DFT results

amorphous oxide of Ga and Zn in the atomic ratio 2:1, O atom (bonded to 1 Ga and 2 Zn; 3.00 Å from the defect) at an O vacancy holding two H (charge +2; as one H on metal and a hydroxyl; the missing O was bonded to 3 Ga; nearest metals Ga at 1.6 Å, Ga at 2.0 Å, Ga at 2.3 Å, Zn at 3.1 Å and Ga at 3.2 Å) / r2SCAN meta-GGA (remark: such values missed their lab check; a learned potential made the glass) / electric quadrupole coupling constant C_Q of the O-17 nucleus: 5.60 MHz / EFG asymmetry parameter η: 0.47
amorphous-phase InGaZnO4, O atom (bonded to 1 In and 2 Ga at 1.82 to 2.23 Å), pristine, quenched model 7 / HSE06 on r²SCAN geometries (remark: such values missed their lab check; a learned potential made the glass) / electric quadrupole coupling constant C_Q of the O-17 nucleus: -3.07 MHz